Computed values

* Ir(111)-(2×2) with 0.25 ML of O in fcc sites, surface Ir atom (bonded to 9 Ir, and to Cl and Nb of the adsorbate; 1.2 Å below the adsorbate-free surface's top heavy atom) beside reacted NbCl5 (split into Cl4Nb (on Ir and O) and Cl (on Ir)), adsorbed at an areal density of 0.98/nm²: PBEsol ΔSCF on r²SCAN+rVV10 geometries (remark: its lab check passed, but had no case like this; other products may be lower) binding energy of the Ir 4f7/2 photoemission line (zero at the Fermi level, calibrated using one measured line) 60.48 eV, Ir 4f7/2 chemical shift referenced to the substrate's own Ir 4f7/2 line -0.33 eV